First-principles data

PET-OMat-S (machine-learned potential) predicts that ordered Sn$_{0.25}$Si$_{0.25}$Ge$_{0.5}$ (P3m1) (P3m1 atomic arrangement with 100% mixed pairs) has a volume of 26 Å³/atom.
PBEsol+D3(BJ) predicts that In2GaP2As (P3m1) (remark: doubtful: the gap is so narrow that the bands may be crossed or inverted) has a calculated smallest valence-to-conduction band gap at the same k-point of 0.079 eV.
revTPSS predicts that a 2D form of ordered TiS$_{1.5}$Se$_{0.5}$ has an E$_{vac}$ − E$_{CBM}$ of 5.9 eV.
PBE gives ordered CdS$_{0.5}$Se$_{0.5}$ (P3m1) (remark: doubtful: it includes the strain energy of another functional's geometry) an E$_{f}$ of -0.6 eV per atom.